DFT results

At the HSE06 + transition-state theory with r2SCAN prefactors level, low-density amorphous InGaZnO4 (mass density 5.53 g/cm³) containing an H_i defect (168-atom model no. 4) (remark: a learned potential made the glass; the activation energy is too high, to judge by measurements; corrected for the glass's own relaxation) shows a log D (base 10, D in cm²/s) at 100 °C with E_F pinned at the CBM and trapping in the -1 charge state of -19.3.